{"compound": "(1 0 0)-oriented tetragonal Ag₃Cu surface", "space_group": "P4/nmm", "system": "thickness t = 8.5 Å", "method": "mBEEF", "calculated band gap [eV]": 0.00}
{"compound": "monoclinic Pd₅Sn", "space_group": "C2/m", "method": "DFT (r2SCAN)", "lattice constant a [Å]": 8.690, "lattice constant b [Å]": 4.038, "lattice constant c [Å]": 5.578, "density [g/cm³]": 11.54, "mean distance to the nearest neighbour [Å]": 2.773, "β of the conventional cell [°]": 106.8}
{"compound": "monoclinic In₃Ga₂P₂As₃", "space_group": "Cm", "system": "C substitutional on P (next to 2 Ga and 2 In), 1 of 6 replaced", "method": "hybrid DFT (HSE06)", "substitution energy [eV]": 3.61}
{"compound": "Nb2CSe2", "space_group": "P-3m1", "system": "sheet, 2 layers", "method": "HSE06+D3(BJ)", "density of states within about 0.2 eV of the Fermi level [states/eV per atom]": 0.170}
{"compound": "tetragonal TiAu₂", "space_group": "I4/mmm", "system": "Zr substitutional on Au, 1 of 18 replaced", "method": "r2SCAN+rVV10", "density of states within about 0.4 eV of the Fermi level [states/eV per atom]": 0.581, "spin polarisation near the Fermi level [%]": 21.05, "net spin moment of the cell [μB]": 7.886, "largest spin moment on one atom [μB]": 0.970}
{"compound": "trigonal InSbSSe₂", "space_group": "P3m1", "system": "ultrathin sheet, 1 monolayer", "method": "HSE06+D3(BJ)", "calculated smallest direct gap [eV]": 1.784, "hole mass (harmonic mean over directions) [m_e]": 0.386}
{"compound": "monoclinic Y₂HfO₅", "space_group": "C2/c", "system": "neutral vacancy on the Hf sublattice, supercell size: 32 atoms", "method": "hybrid DFT (HSE06)", "remark": "doubtful: the cell, or its vacuum, may be too small for this result", "mean outward shift of the defect site's first shell of neighbours [Å]": 0.228, "largest shift of a host atom [Å]": 1.096}
{"compound": "monoclinic Sc₄PAsBi₂", "space_group": "P2/m", "method": "DFT (r2SCAN)", "density of states within about 0.4 eV of the Fermi level [states/eV per atom]": 0.268}
{"compound": "tetragonal MgLa₄Zn", "space_group": "P4/mmm", "system": "Sn substitutional on Mg, 1 of 4 replaced", "method": "DFT (r2SCAN)", "lattice constant a [Å]": 3.907, "lattice constant c [Å]": 12.43, "mean distance from the doped site to its 8 nearest neighbours [Å]": 3.394, "change in volume per atom [%]": 0.092}
{"compound": "trigonal Al₄N₃P", "space_group": "P3m1", "system": "neutral P-on-Al antisite (site 4 of 4), vs. pure elements, 32 atoms/cell", "method": "DFT (PBEsol)", "defect formation energy [eV]": 0.32}
{"compound": "orthorhombic WMo₃C₄", "space_group": "Pmn2₁", "system": "neutral Mo-on-W antisite, supercell size: 32 atoms", "method": "r2SCAN+SOC", "density of states within about 0.4 eV of the Fermi level [states/eV per atom]": 0.199}
{"compound": "triclinic TaGaOBr₂Cl₂", "space_group": "P1", "method": "SevenNet-l3i5 (machine-learned potential)", "remark": "doubtful: it includes the strain energy of another functional's geometry", "energy of formation [eV/atom]": -1.39}
{"compound": "tetragonal ScHfZn₂", "space_group": "P4/mmm", "method": "SevenNet-l3i5 (machine-learned potential)", "energy of formation [eV/atom]": -0.30}
{"compound": "trigonal Au₃In₄Bi₃", "space_group": "P3m1", "method": "HISS", "density of states within about 0.4 eV of the Fermi level [states/eV per atom]": 0.333}
{"compound": "2H-SnS2", "space_group": "P-3m1", "system": "Ta substituting for Sn, 1 in 9", "method": "r2SCAN+rVV10", "remark": "doubtful: it includes the strain energy of another functional's geometry", "substitution energy [eV]": -1.17}
{"compound": "(1 0 0)-oriented tetragonal VO surface", "space_group": "P4/nmm", "system": "thickness t = 7.0 Å", "method": "hybrid DFT (HSE06)", "calculated band gap [eV]": 0.00}
{"compound": "monoclinic Hf₆Zr₂C₄N", "space_group": "C2/m", "method": "r2SCAN+SOC", "remark": "doubtful: it includes the strain energy of another functional's geometry", "energy of mixing from Hf8C4N and Zr8C4N in the R-3m structure [meV/atom]": -0.769}
{"compound": "SrAgVTe3", "space_group": "P21/m", "system": "(001) surface, 9.4 Å film", "method": "HISS", "remark": "doubtful", "electron affinity [eV]": 4.49}
{"compound": "tetragonal Au₃Ag₁₂In", "space_group": "P4/mmm", "system": "neutral vacancy on the Ag sublattice (site 1 of 5), supercell size: 32 atoms", "method": "DFT (r2SCAN)", "density of states within about 0.4 eV of the Fermi level [states/eV per atom]": 0.272}
{"compound": "pyrite-type PdSe₂", "system": "Na substitutional on Pd, 1 of 8 replaced", "method": "DFT (PBEsol)", "substitution energy [eV]": -0.43}
{"compound": "triclinic K₃H₂GeNO₃", "space_group": "P1̄", "system": "Bi substitutional on Ge, 1 of 4 replaced", "method": "hybrid DFT (HSE06)", "calculated widest gap near the Fermi level [eV]": 1.841, "calculated gap between filled and empty levels [eV]": 1.726, "net spin moment of the cell [μB]": 1, "largest spin moment on one atom [μB]": 0.253}
{"compound": "BaRuZnP", "system": "(100)-oriented slab, ≈8-Å-thick layer with the outermost Ru substituted by Fe, indices in the ordered crystal's lattice basis", "method": "DFT (r2SCAN)", "net moment [μB/atom]": 0.24}
{"compound": "(0 0 1)-oriented orthorhombic Sc₃Se surface", "space_group": "Cmcm", "system": "thickness t = 16.9 Å", "method": "DFT (LDA)", "density of states within about 0.2 eV of the Fermi level [states/eV per atom]": 1.199}
{"compound": "TiS2", "space_group": "P63mc", "system": "sheet, 2 layers", "method": "optPBE-vdW", "cleavage energy [J/m2]": 0.36}
{"compound": "Bi₂SbGaTe₆", "system": "S substitutional on Te (site 5 of 6) in a sheet, 1 of 12 replaced", "method": "HSEsol", "remark": "doubtful: the cells may differ in a second way, such as a distortion that only some of them made, so their differences needn't come from the stated change", "calculated widest gap near the Fermi level [eV]": 0.892}
{"compound": "Ir4Rh5Ni", "space_group": "P4/mmm", "system": "(110) surface, 7.6 Å film", "method": "optPBE-vdW", "remark": "doubtful: it includes the strain energy of another functional's geometry", "surface energy [J/m2]": 2.72}
{"compound": "Pd3In2Sb", "space_group": "Cmcm", "method": "r2SCAN+SOC", "density of states within about 0.4 eV of the Fermi level [states/eV per atom]": 0.419}
{"compound": "(101̄0)-oriented hexagonal Ti₂Cu₃Si surface", "space_group": "P6₃/mmc", "system": "thickness t = 4.2 Å", "method": "DFT (PBEsol)", "surface energy [J/m2]": 2.15}
{"compound": "monoclinic Fe₂PdMn₂Co₄", "space_group": "C2/m", "method": "hybrid DFT (HSE06)", "density of states within about 0.4 eV of the Fermi level [states/eV per atom]": 0.394, "spin polarisation near the Fermi level [%]": -48.14, "largest spin moment on one atom [μB]": 3.704}
{"compound": "trigonal In₅Ga₂AlN₈", "space_group": "P3m1", "system": "C substitutional on N (site 2 of 8), 1 of 24 replaced", "method": "AK13", "remark": "doubtful", "net spin moment of the cell [μB]": 0.916, "largest spin moment on one atom [μB]": 0.292}
{"compound": "monoclinic CsVP₂S₇", "space_group": "C2", "system": "neutral vacancy on the S sublattice (site 2 of 4), vs. pure elements, 33 atoms/cell", "method": "hybrid DFT (HSE06)", "defect formation energy [eV]": 1.19}
{"compound": "(1 0 0)-oriented tetragonal Pt₃Ni surface", "space_group": "I4/mmm", "system": "thickness t = 7.7 Å", "method": "DFT (r2SCAN)", "remark": "doubtful", "work function [eV]": 5.48}